Formula & Symmetry & System & Functional & d$_{NN}$(Sn) at the dislocation core, q = +1 [angstrom] & Löwdin charge on Sn at the dislocation core in charge state +1 [e] & Distance from the dislocation core center to the most stable site, q = +1 [angstrom] & Excess Voronoi volume of its most stable site in the clean dislocation core, for charge state +1 [%] \\
\hline
indium phosphide & F$\bar{4}$3m, cubic & Sn_In at the P core of the 30° Shockley partial dislocation, Burgers vector 1/6⟨112⟩, line along ⟨110⟩, glide plane (111), core structure: glide set, with its core atoms paired along the line, one defect per 16.7 Å of line & r²SCAN & 2.49 & 0.60 & 6.5 & -2.6 \\